DD-RSH-CAM run on Ta3N5 (space group Cmcm), interstitial Pt finished: nearest-neighbor Pt-N distance (charge state +4) = 2.06 Å, nearest-neighbor Pt-N distance (charge state +2) = 2.11 Å, nearest-neighbor Pt-N distance (charge state 0) = 2.09 Å